C(100)-(2×1):H diamond, singly H-terminated dimer atoms, etch step (*C)2(*CH)CH + H2O2(g) → (*C)2CH(OH) + *CH(OH) (H2O2 breaking the C-C dimer bond), simulation cell with a 1.01 nm² cross-section parallel to the surface by r²SCAN+rVV10 -> length of the new C-O bond in the product (shorter of two) 1.41 Å, length of the new C-O bond in the product (longer of two) 1.45 Å